{"formula": "gas-phase silylation YCp3 + SiH4 → Y(SiH3)Cp2 + CpH", "xc": "ωB97X-D3(BJ)", "Y-Si distance (new bond in the first product) [Å]": 2.86, "Y-Si Mayer bond order (new bond in the first product)": 0.82, "Hirshfeld charge on the Y in the first product [e]": 0.55, "H-C distance (new bond in the second product) [Å]": 1.11, "H-C Mayer bond order (new bond in the second product)": 0.92}